Calculated properties

1. otherwise clean InAs(110) surface, reaction Cl* + H* → HCl(g) (recombinative desorption) at two bonded surface atoms (In-Cl and As-H), 1.57 nm² cell: transition-state theory on ωB97M-V//r²SCAN+rVV10 (remark: r2SCAN+rVV10 missed its lab check on barriers) log10[k(400 °C)/s⁻¹] 2.0, log10[k(550 °C)/s⁻¹] 4.0, log10[k(700 °C)/s⁻¹] 5.4
2. La- and H-doped o-HfO<sub>2</sub> (Pca2₁), La on 6.25% of cation sites and H on 3.12% of anion sites, stress-free, one quasi-random Hf30La2O62H2 cell, uniform polarization reversal through the tetragonal structure: DFT (LDA) (remark: the same calculation in r2SCAN+rVV10 missed its lab check; the tetragonal structure is distorted; real films switch at far lower fields) theoretical intrinsic coercivity from the steepest slope of the polarization-reversal path, forward 17.4 MV/cm, ideal coercive field from the steepest point of the switching energy profile, backward 11.4 MV/cm
3. rearranged form of amorphous Al2O3 with F, one impact of a neutral 15 eV Ar atom, incident along the normal, aimed at a point 0.1 Å from the highest Al atom, on a line that passes 0.84 Å from F 1.3 Å above the top and 0.10 Å from Al at the top, slab at 0 K, depths below the host's highest atom, negative above it: r²SCAN molecular dynamics (remark: one trajectory, not a mean; a learned potential made the glass) distance between the projectile and the closest atom at time 1.3 fs 3.25 angstrom, distance between the projectile and the closest atom at time 8.9 fs 2.63 angstrom, distance between the projectile and the closest atom at time 16.7 fs 2.06 angstrom, distance between the projectile and the closest atom at time 23.5 fs 1.78 angstrom, distance between the projectile and the closest atom at time 25.5 fs 1.79 angstrom, distance between the projectile and the closest atom at time 37.2 fs 2.14 angstrom
4. first intermediate in the aqueous cleavage of the Si-O bond of Si(OH)3-OC(O)CH3 (a cluster model of deposited SiO2) by HF, 3 further explicit waters, etchant at 1 mol/L, associative path; at this point: adduct: B3LYP-D4/C-PCM Si–O distance to the leaving group 1.889 angstrom, length of the new Si-F bond 1.698 angstrom, entering group–reaction centre–leaving group bond angle 178 deg
5. bare monoclinic ZrO2(001), ordered monolayer of the amine C12H27N (R-NH2 → RNH2*, R = dodecyl), 3.73 molecules per nm², 1 per cell: rev-vdW-DF2 (remark: not checked against measurements; the surface may rebuild to a lower form) average reaction energy per adsorbate (uncoated surface and gas as reference, negative = favourable) -2.36 eV, reaction energy per unit area relative to the uncoated surface and gas-phase molecules (negative = favorable) -8.8 eV/nm²
6. reaction CoCp(CO)2* → CoCp(CO)* + CO* on Co/Si-terminated CoSi(100) precovered with 5.1 CH3 per nm², 1.56 nm² cell: RPBE//rev-vdW-DF2 (remark: the reactant is unbound in this method, so this means little) transition-state energy relative to the adsorbed reactant 1.18 eV
7. amorphous In-Ga-Zn oxide (In:Ga:Zn = 2:3:1), Zn atom (bonded to 4 O at 1.96 to 2.09 Å), defect-free, quenched sample 7: DFT-r2SCAN (remark: such values missed their lab check; a learned potential made the glass) QCC C_Q for Zn-67 10.2 MHz, electric-field-gradient (EFG) asymmetry η 0.47
8. CF<sub>3</sub> adsorbed on H-terminated Si(111), with one H on each top Si atom, coverage 0.87 per nm², intact: RPBE-D3//r²SCAN+rVV10 (remark: not checked against measurements; at best metastable, as a reacted form is lower in r2SCAN+rVV10; a bond of the surface opens) adsorption energy E<sub>ads</sub> (negative = exothermic) -0.31 eV
9. CoSi<sub>2</sub> in Fm-3m, cubic, (111) cleavage with C replacing Si atoms at the fracture plane, fluorite-type structure, 2.05 C per nm² or 1 per 4 primitive cells of the plane, neutral cell, cut between atomic planes 1.53 Å apart, with Si outermost on both sides: DFT-r2SCAN (remark: r2SCAN probably overstates the clean faces' magnetism) maximum atomic moment m<sub>max</sub> at a rigid cleavage opening of 0.45 Å 0.49 Bohr magnetons, maximum atomic moment m<sub>max</sub> at a rigid cleavage opening of 0.65 Å 0.50 Bohr magnetons, maximum atomic moment m<sub>max</sub> at a rigid cleavage opening of 0.9 Å 0.51 Bohr magnetons, maximum atomic moment m<sub>max</sub> at a rigid cleavage opening of 1.4 Å 0.59 Bohr magnetons, maximum atomic moment m<sub>max</sub> at a rigid cleavage opening of 2.2 Å 0.74 Bohr magnetons, maximum atomic moment m<sub>max</sub> in the large-separation limit of rigid cleavage 0.80 Bohr magnetons
10. wurtzite GaN in P6<sub>3</sub>mc, hexagonal, complex of a cadmium-for-gallium substitution and a cadmium-for-gallium substitution, net spin 2 μB at charge 0 and 1 μB at charge -1: DD-r²SCAN configuration coordinate displacement ΔQ for the 0/-1 transition 1.34 amu^½ Å, ΔR<sub>max</sub> between charge states 0 and -1 0.07 angstrom
11. adsorbed Cu monomer on Al(111) with a quarter monolayer of Cu alloyed into the top layer: r²SCAN+rVV10 (remark: not checked against measurements; the adatom is partly embedded, or the surface buckles under it; the added element's arrangement is assumed) lowest hopping diffusion barrier 0.831 eV, adatom–surface atom exchange barrier, E<sub>ex</sub> 0.326 eV
12. the gas-phase dissociation Sn(OMe)4 → Sn(OMe)3 + OCH3: CCSD(T)//ωB97X-D3(BJ) (remark: not checked against measurements) bond cleavage energy at 0 K 3.27 eV
13. the gas-phase ligand exchange RhF6 + Ga(CH3)3 → Rh(CH3)F5 + Ga(CH3)2F: PBE0-D3(BJ) on a saddle from the learned potential OrbMol-v2 (remark: not checked against measurements; DFT didn't confirm this saddle) transition-state electronic energy relative to the separated reactants (quartet path, step 2 of 2) -224.6 kJ/mol
14. scission of surface-bound CH<sub>3</sub>CH into surface-bound CH<sub>3</sub> and CH on the Al/Ru termination of RuAl(110): harmonic transition-state theory on r²SCAN+rVV10//rev-vdW-DF2 (remark: the same calculation in rev-vdW-DF2 missed its lab check on barriers; the slab's lower magnetic state isn't used) log10 k<sub>f</sub>(200 °C) in s⁻¹ 2.5, log10 k<sub>f</sub>(300 °C) in s⁻¹ 4.5, log10 k<sub>f</sub>(400 °C) in s⁻¹ 5.9, common logarithm of the rate constant of the back reaction in s⁻¹ per site, at 300 °C and unit coverages -0.1
15. surface step TaF_ads → Ta_ads + F_ads on TaSi<sub>2</sub>(10-12) (Si-terminated) with 3.9 Cl per nm² preadsorbed, 1.53 nm² cell: harmonic transition-state theory on RPBE//rev-vdW-DF2 (remark: an adsorbed state may be short-lived) common logarithm of the rate constant of the back reaction in s⁻¹ per site, at 300 °C and unit coverages 11.8
16. scission of surface-bound Al(CH<sub>3</sub>)<sub>2</sub>F into surface-bound Al(CH<sub>3</sub>)F and CH<sub>3</sub> on the Al/Co termination of CoAl(110): rev-vdW-DF2 (remark: this method puts whole depositions too far uphill) surface reaction energy ΔE, each adsorbate in its own cell -0.82 eV